Calculated properties

| formula | method | remark | hopping rate per path in the easiest direction at 25 °C [s⁻¹] | hopping rate per path in the easiest direction at 100 °C [s⁻¹] | hopping rate per path in the easiest direction at 250 °C [s⁻¹] | hopping rate per path in the easiest direction at 400 °C [s⁻¹] |
|---|---|---|---|---|---|---|
| Mg adatom on Al(111) | transition-state theory on PBEsol with r²SCAN+rVV10's prefactor | the same calculation in r2SCAN+rVV10 missed its lab check on barriers; only a scale, as the barrier is under 3 kT | 7.5e+11 | 9.1e+11 | 1.1e+12 | 1.3e+12 |